At the rVV10 level, AgNCO (Cmcm) (+2% biaxial strain parallel to (100), zero out-of-plane strain) shows an energy relative to the unstrained cell of 2.636 meV/atom and a mean in-plane stress, positive in tension of 1.236 GPa.
At the LDA level, Pb$_{5}$SnS$_{5}$Se (P3m1) ((0001) in-plane biaxial strain of +3.6%) shows an energy relative to the unstrained cell of 16.80 meV/atom and a mean in-plane stress, positive in tension of 2.777 GPa.
According to PBEsol, hexagonal-diamond germanium (P6$_{3}$/mmc) (+2% strain along [1-100], no Poisson relaxation) has an energy relative to the unstrained cell of 3.626 meV/atom and a uniaxial stress, positive in tension of 2.515 GPa.
According to PBEsol, Cd5S3Te2 (I-4m2) (-1.5% uniaxial strain along [001]) has an energy relative to the unstrained cell of 0.444 meV/atom and a uniaxial stress, positive in tension of -0.330 GPa.
At the Tersoff (force field) level, ordered Si$_{0.5}$Ge$_{0.5}$ (P4$_{3}$22) (uniaxial [001] strain of +1.2%) shows an energy relative to the unstrained cell of 1.022 meV/atom and a uniaxial stress, positive in tension of 1.290 GPa.
According to optB88-vdW, Li$_{6}$S$_{2}$Se (I4/mmm) (+1.5% biaxial strain parallel to (001), zero out-of-plane strain) has an energy relative to the unstrained cell of 1.902 meV/atom and a mean in-plane stress, positive in tension of 1.391 GPa.
At the LDA level, 10H-zinc(II) sulfide ((11-20) in-plane biaxial strain of +0.75%) shows an energy relative to the unstrained cell of 0.953 meV/atom and a mean in-plane stress, positive in tension of 1.111 GPa.
At the r2SCAN level, CrB-type YGe (Cmcm) (-2.4% uniaxial strain along [100]) (remark: doubtful) shows an energy relative to the unstrained cell of 5.027 meV/atom.
According to PET-MAD-S 1.6 (machine-learned potential), MgNiTh$_{2}$N$_{4}$ (Pmm2) (applied [001]–[100] shear of +3%) has an energy relative to the unstrained cell of 1.561 meV/atom and a shear stress of 1.073 GPa.
At the PBEsol level, Zn2SnGeN4 (I-4) (-1% uniaxial strain along [001]) shows an energy relative to the unstrained cell of 0.485 meV/atom and a uniaxial stress, positive in tension of -1.242 GPa.
At the r2SCAN level, Sr$_{2}$Ag$_{2}$AsPO$_{8}$ (Amm2) (+2% strain along [010], no Poisson relaxation) shows an energy relative to the unstrained cell of 2.408 meV/atom and a uniaxial stress, positive in tension of 2.589 GPa.
According to r2SCAN+D3(BJ), HfZrSnSe$_{6}$ (P312) ((0001) in-plane biaxial strain of -1%) has an energy relative to the unstrained cell of 2.153 meV/atom and a mean in-plane stress, positive in tension of -1.352 GPa.
According to rigid-ion Morse (force field), rhombohedral barium titanium oxide (R3m) ((10-10) in-plane biaxial strain of +3%) (remark: doubtful) has an energy relative to the unstrained cell of 20.94 meV/atom and a mean in-plane stress, positive in tension of 8.333 GPa.
At the WC level, NaLiAu2F8 (C2/m) (+3.6% biaxial strain in the (001) plane) shows an energy relative to the unstrained cell of 8.108 meV/atom and a mean in-plane stress, positive in tension of 2.419 GPa.
According to PBEsol, wurtzite gallium(III) nitride (uniaxial [1-100] strain of +2.4%) has an energy relative to the unstrained cell of 5.723 meV/atom and a uniaxial stress, positive in tension of 6.833 GPa.
At the r2SCAN+D3(BJ)-ATM level, FrGaO2 (I-42d) (-1.2% biaxial strain in the (001) plane) shows an energy relative to the unstrained cell of 1.532 meV/atom and a mean in-plane stress, positive in tension of -1.093 GPa.